{"compound": "C8H18N2Te4", "space_group": "C2/m", "system": "+1.5% biaxial strain in the (100) plane, other dimensions held", "method": "rVV10", "direction-averaged hole mass mh (harmonic mean) [m_e]": 1.159, "strain energy [meV per atom]": 0.325, "direction-averaged in-plane stress σip (positive for tension) [GPa]": 0.262}
{"compound": "Pb4Al6O12Te", "space_group": "I-43m, #217", "method": "rMS-RPBEl", "remark": "doubtful", "direction-averaged hole mass mh (harmonic mean) [m_e]": 2.332}
{"compound": "Na4CdAs2", "space_group": "R-3m, #166", "system": "-1.2% isotropic strain within the (0001) plane", "method": "DFT-PBEsol", "direction-averaged hole mass mh (harmonic mean) [m_e]": 0.611, "strain energy [meV per atom]": 1.278, "direction-averaged in-plane stress σip (positive for tension) [GPa]": -0.625}
{"compound": "C18H14O2S2", "space_group": "P-1", "method": "r2SCAN+D3(BJ)-ATM", "remark": "doubtful", "direction-averaged hole mass mh (harmonic mean) [m_e]": 1.567}
{"compound": "BeAg2HfS4", "space_group": "I-42m, #121", "method": "DFT (LDA)", "direction-averaged hole mass mh (harmonic mean) [m_e]": 3.870}
{"compound": "BaCuBiS3", "space_group": "P21/m, #11", "system": "+0.75% uniaxial deformation along [010]", "method": "DFT-PBEsol", "remark": "doubtful", "direction-averaged hole mass mh (harmonic mean) [m_e]": 1.467}
{"compound": "MgLi2SiTe4", "space_group": "I-42m, #121", "method": "TASK", "direction-averaged hole mass mh (harmonic mean) [m_e]": 1.060}
{"compound": "C16H4Br4N4", "space_group": "P-1", "method": "HSEsol", "remark": "doubtful", "direction-averaged hole mass mh (harmonic mean) [m_e]": 1.020}
{"compound": "Ag2HgSiOTe3", "space_group": "Cm, #8", "method": "mBJ", "direction-averaged hole mass mh (harmonic mean) [m_e]": 0.538}
{"compound": "CsVBr6", "space_group": "F-43m, #216", "method": "DFT-PBEsol", "remark": "doubtful: the gap is so narrow that the bands may be inverted", "direction-averaged hole mass mh (harmonic mean) [m_e]": 1.209}
{"compound": "YTaN2O", "space_group": "Pmc21, #26", "method": "r2SCAN+rVV10", "direction-averaged hole mass mh (harmonic mean) [m_e]": 0.905}
{"compound": "C10H18Br2N4S2Sn", "space_group": "P-1, #2", "system": "uniaxial strain ∥ [010]: +2.4%, transverse dimensions constant", "method": "r2SCAN+D3(BJ)", "remark": "doubtful: the cells may differ in a second way, such as a distortion that only some of them made, so their differences needn't come from the stated change", "direction-averaged hole mass mh (harmonic mean) [m_e]": 3.748, "strain energy [meV per atom]": -0.392}
{"compound": "K2NiF4-type Ba2SnO4", "system": "+2% uniaxial deformation along [110]", "method": "DFT-r2SCAN", "remark": "doubtful", "direction-averaged hole mass mh (harmonic mean) [m_e]": 1.933}
{"compound": "cubic double perovskite Sr2AlTaO6", "method": "vdW-DF3-opt2", "direction-averaged hole mass mh (harmonic mean) [m_e]": 1.131}
{"compound": "MgZn5Se2Te4", "space_group": "P3m1, #156", "system": "+2.4% isotropic strain within the (0001) plane", "method": "GLLB-SC", "direction-averaged hole mass mh (harmonic mean) [m_e]": 0.311}
{"compound": "Sr2CaHf3O9", "space_group": "Pm, #6", "method": "DFT-PBEsol", "direction-averaged hole mass mh (harmonic mean) [m_e]": 0.888}
{"compound": "Y2SnTe4", "space_group": "P1, #1", "system": "atomic ordering with P1 symmetry", "method": "DFT-PBEsol", "remark": "doubtful", "direction-averaged hole mass mh (harmonic mean) [m_e]": 0.662}
{"compound": "CsKI2O6", "space_group": "Pm, #6", "system": "+0.75% isotropic strain within the (001) plane", "method": "DFT-r2SCAN", "direction-averaged hole mass mh (harmonic mean) [m_e]": 0.858, "strain energy [meV per atom]": 0.177, "direction-averaged in-plane stress σip (positive for tension) [GPa]": 0.407}
{"compound": "LaSH", "space_group": "P-6m2, #187", "method": "WC", "direction-averaged hole mass mh (harmonic mean) [m_e]": 0.409, "Voigt–Reuss–Hill shear modulus [GPa]": 54.61, "E_Hill [GPa]": 135.6, "elastic modulus C11 [GPa]": 172.3, "elastic modulus C12 [GPa]": 62.12}
{"compound": "RbLaSe2", "space_group": "R-3m, #166", "method": "DFT-PBEsol", "direction-averaged hole mass mh (harmonic mean) [m_e]": 0.601}
{"compound": "C2H6Hg", "space_group": "P21/c, #14", "method": "r2SCAN+D3(BJ)", "remark": "doubtful", "direction-averaged hole mass mh (harmonic mean) [m_e]": 1.940}
{"compound": "C13H10N4Te5", "space_group": "C2, #5", "system": "-0.75% isotropic strain within the (010) plane", "method": "r2SCAN+D3(BJ)", "direction-averaged hole mass mh (harmonic mean) [m_e]": 1.246}
{"compound": "CsKIn2F6", "space_group": "R3, #146", "method": "DFT (LDA)", "direction-averaged hole mass mh (harmonic mean) [m_e]": 1.671}
{"compound": "tetragonal CaTiO3", "system": "+1.5% uniaxial deformation along [110]", "method": "r2SCAN+D3(BJ)", "remark": "doubtful", "direction-averaged hole mass mh (harmonic mean) [m_e]": 1.974}